First-principles data

| Compound | Space group | System | Method | Remark | Result |
|---|---|---|---|---|---|
| (11-20) PtLa2Ba surface | R-3m | film thickness 6.3 Å | optB88-vdW | - | density of states within about 0.2 eV of the Fermi level 1.644 states/eV per atom |
| (101) SnAu2 surface | I4/mmm | film thickness 6.8 Å | GGA-PBEsol | - | density of states within about 0.2 eV of the Fermi level 0.359 states/eV per atom |
| (010) Al5Fe6Mn surface | Cmmm | film thickness 12.0 Å | GGA-PBEsol | - | density of states within about 0.2 eV of the Fermi level 1.167 states/eV per atom; spin polarisation near the Fermi level -13.60 %; largest spin moment on one atom 1.883 μB |
| (110) NbTi2CN2 surface | I4/mmm | film thickness 8.6 Å | r²SCAN+D3(BJ)-ATM | - | density of states within about 0.2 eV of the Fermi level 0.426 states/eV per atom |
| (110) NbHf4C2N3 surface | I4mm | film thickness 6.8 Å | r²SCAN | - | density of states within about 0.2 eV of the Fermi level 0.263 states/eV per atom |
| (110) RhTi2 surface | I4/mmm | film thickness 10.7 Å | vdW-DF-cx | - | density of states within about 0.2 eV of the Fermi level 1.073 states/eV per atom |
| ZrNi2Si2 | P4/nmm | (100) surface, 5.7 Å film | r²SCAN | - | density of states within about 0.2 eV of the Fermi level 0.575 states/eV per atom |
| (110) AuPd2Fe surface | P4/mmm | film thickness 3.9 Å | HSE12s | - | density of states within about 0.2 eV of the Fermi level 0.353 states/eV per atom; spin polarisation near the Fermi level -11.52 %; largest spin moment on one atom 3.614 μB |
| (101) Cu3ScY2 surface | P4/mmm | film thickness 12.7 Å | r²SCAN+D3(BJ)-ATM | - | density of states within about 0.2 eV of the Fermi level 0.639 states/eV per atom |
| RuIr4 | R-3m | (10-11) surface, 9.3 Å film | r²SCAN+SOC | - | density of states within about 0.2 eV of the Fermi level 1.114 states/eV per atom |
| BiZnMg | C2/m | - | HSE06+D3(BJ) | - | density of states within about 0.2 eV of the Fermi level 0.171 states/eV per atom |
| (101) Ni4Cr surface | I4/m | film thickness 8.7 Å | mBEEF | - | density of states within about 0.2 eV of the Fermi level 1.356 states/eV per atom |
| Ru2Co | P-3m1 | (0001) surface, 18.9 Å film | r²SCAN | - | density of states within about 0.2 eV of the Fermi level 1.180 states/eV per atom; spin polarisation near the Fermi level -12.72 %; largest spin moment on one atom 2.049 μB |
| Cu2MoTi5 | I4/mmm | - | WC | - | density of states within about 0.2 eV of the Fermi level 1.349 states/eV per atom |
| (001) InAgSr3 surface | Cmcm | film thickness 5.6 Å | GGA-PBEsol | doubtful | density of states within about 0.2 eV of the Fermi level 0.936 states/eV per atom |
| CaCu2In | Pmma | (001) surface, 7.2 Å film | MGGAC | - | density of states within about 0.2 eV of the Fermi level 0.685 states/eV per atom |
| Mg3RhPt2 | P-3m1 | (10-10) surface, 7.6 Å film | r²SCAN | - | density of states within about 0.2 eV of the Fermi level 0.432 states/eV per atom |
| FeCoSi | - | (010) film, about 7 Å thick, with Hf for the outermost Co | BEEF-vdW | - | density of states within about 0.2 eV of the Fermi level 0.815 states/eV per atom; spin polarisation near the Fermi level -28.65 %; largest spin moment on one atom 1.960 μB |
| Sn2Te3 | R-3m | - | GGA-PBEsol | - | density of states within about 0.2 eV of the Fermi level 0.529 states/eV per atom |
| (101) Ag2RhMg3 surface | P4/mmm | film thickness 9.1 Å | MS1 | - | density of states within about 0.2 eV of the Fermi level 0.361 states/eV per atom |
| Sn2Ir2Zn | P-3m1 | - | SOGGA | - | density of states within about 0.2 eV of the Fermi level 0.408 states/eV per atom |
| SrSb2 | P21/m | (010) surface, 6.5 Å film | r²SCAN | doubtful | density of states within about 0.2 eV of the Fermi level 0.286 states/eV per atom |
| (110) CuNi2W surface | P4/mmm | film thickness 5.6 Å | DFT-LDA | - | density of states within about 0.2 eV of the Fermi level 0.612 states/eV per atom |
| In2La6Sb | - | (10-10)-oriented slab, film thickness ~8 Å, plane indexed on the ordered lattice | vdW-DF3-opt2 | - | density of states within about 0.2 eV of the Fermi level 1.681 states/eV per atom |
| VMo3 | Fm-3m | - | HISS | - | density of states within about 0.2 eV of the Fermi level 0.391 states/eV per atom; mean Fermi velocity 8.305 10⁵ m/s |
| Cu7Pd3 | C2/m | - | GGA-PBEsol | - | density of states within about 0.2 eV of the Fermi level 0.334 states/eV per atom; shear modulus (Hill average) 57.98 GPa; Young's modulus (Hill average) 157.0 GPa; Poisson's ratio (Hill average) 0.354; longitudinal speed of sound in a polycrystal 5.002 km/s; transverse speed of sound in a polycrystal 2.378 km/s |
| Ni3GeTe2 | P63/mmc | sheet, 1 layer | DFT-LDA | - | density of states within about 0.2 eV of the Fermi level 0.560 states/eV per atom |
| Sr2IrGe | Amm2 | - | BLYP | - | density of states within about 0.2 eV of the Fermi level 0.550 states/eV per atom; mean Fermi velocity 4.105 10⁵ m/s |
| Ni4Pt5Co | P4/mmm | - | GGA-PBEsol | - | density of states within about 0.2 eV of the Fermi level 1.382 states/eV per atom; spin polarisation near the Fermi level -47.07 %; largest spin moment on one atom 1.929 μB |
| (110) PdCoZr4 surface | P4/mcc | film thickness 9.1 Å | r²SCAN | - | density of states within about 0.2 eV of the Fermi level 1.010 states/eV per atom |
| Zr2NbCN2 | I4/mmm | (001) surface, 13.7 Å film | r²SCAN | - | density of states within about 0.2 eV of the Fermi level 0.301 states/eV per atom |
| SnAuBa | P-6m2 | - | SG4 | - | density of states within about 0.2 eV of the Fermi level 0.504 states/eV per atom; mean Fermi velocity 4.870 10⁵ m/s |